DFT results

tetragonal FePt4Ni4 [I4/mmm, #139], (110) surface, 11.1 Å film | hybrid DFT (HSE06) (remark: doubtful: it includes the strain energy of another functional's geometry) | surface energy 1.66 J/m²
D019 WIr3, (10-11) surface, 6.4 Å film | DFT (PBEsol) | surface energy 3.65 J/m²
cubic CrRh3 [Pm-3m, #221], (311) surface, 4.5 Å film | PBEsol+SOC | surface energy 2.78 J/m²
BiAlTe3 [P21/m], (010) surface, 12.4 Å film | DFT (LDA) (remark: doubtful: it includes the strain energy of another functional's geometry) | surface energy 0.26 J/m²
orthorhombic ScZrZn2 [Cmcm, #63], (010) surface, 14.0 Å film | hybrid DFT (HSE06) (remark: doubtful: it includes the strain energy of another functional's geometry) | surface energy 1.64 J/m²
tetragonal Fe2Co3Pt5 [P4/mmm, #123], (110) surface, 5.7 Å film | PET-OMat-S (machine-learned potential) | surface energy 2.20 J/m²
SrPdSi [P213], (001) surface, 6.5 Å film | DFT (LDA) (remark: doubtful: it includes the strain energy of another functional's geometry) | surface energy 1.22 J/m²
orthorhombic ZnTe [Pmmn, #59], (010) surface, 6.6 Å film | PET-OMAD-S (machine-learned potential) | surface energy 0.18 J/m² [lab value: ZnTe (F-43m): surface energy 0.56 J/m² ((110) face, fracture energy, fracture experiments)]
hexagonal Nb2Co3Ge [P6_3/mmc, #194], (10-10) surface, 8.4 Å film | PET-OMat-S (machine-learned potential) | surface energy 2.48 J/m²
orthorhombic Au3Cu [Pmmm, #47], (110) surface, 8.1 Å film | EAM (force field) | surface energy 1.33 J/m²
cubic K2LaO6At [Fm-3m, #225], (110) surface, 9.2 Å film | LAK (remark: doubtful: it includes the strain energy of another functional's geometry) | surface energy 1.09 J/m²
orthorhombic Y7Pd2S2 [Imm2, #44], (010) surface, 7.4 Å film | DFT (PBEsol) | surface energy 1.50 J/m²
hexagonal TiPt2Ga [P6_3/mmc, #194], (10-10) surface, 7.3 Å film | PET-OMat-S (machine-learned potential) | surface energy 1.86 J/m²
tetragonal RbAuC2 [P4/mmm, #123], (110) surface, 15.8 Å film | mBEEF (remark: doubtful: it includes the strain energy of another functional's geometry) | surface energy 0.16 J/m²
Ru3Co [P63/mmc], (0001) surface, 8.3 Å film | CHGNet 0.3.0 (machine-learned potential) | surface energy 1.62 J/m²
monoclinic RhIr2Te6 [C2/m, #12], (110) surface, 7.9 Å film | hybrid DFT (HSE06) (remark: doubtful: it includes the strain energy of another functional's geometry) | surface energy 1.10 J/m²
Zr4TiN5 [I4/m], (110) surface, 20.1 Å film | DFT (PBEsol) | surface energy 2.39 J/m²
BaPd2SnSb [P4/nmm], (100) surface, 9.3 Å film | r2SCAN+SOC (remark: doubtful: it includes the strain energy of another functional's geometry) | surface energy 0.76 J/m²
rhombohedral CdSnO3 [R3c, #161], (11-20) surface, 8.3 Å film | DFT (PBEsol) | surface energy 1.19 J/m²
Pd8AuIn2 [Immm], (001) surface, 12.0 Å film | DFT (PBEsol) | surface energy 1.64 J/m²
Sc2RuIr [Fm-3m], (110) surface, 9.0 Å film | r2SCAN+SOC | surface energy 2.23 J/m²
tetragonal Ta2Al [I4/mcm, #140], (101) surface, 13.9 Å film | WC (remark: doubtful: it includes the strain energy of another functional's geometry) | surface energy 2.65 J/m²
trigonal Hf6CN2 [P-31m, #162], (11-20) surface, 5.6 Å film | HISS (remark: doubtful: it includes the strain energy of another functional's geometry) | surface energy 2.77 J/m²
Ti2Pd2Ag [P4/mbm], (100) surface, 11.1 Å film | r2SCAN+D3(BJ)-ATM | surface energy 2.20 J/m²